At the HSE06 level, La2YB10O19 (C2) shows a maximum absolute site-projected moment within Y spheres of 0.19 Bohr magnetons.